DFT results

## pentatitanium trisilicide [P63/mcm, #193], point defect Cd_Ti, lowest-energy inequivalent site
DFT (r2SCAN) results
local magnetic moment on Cd: 0 μ_B
relaxation volume ΔV_rel: 3.7 Å^3
closest Cd-Si contact: 2.62 Å
closest Cd-Ti contact: 3.04 Å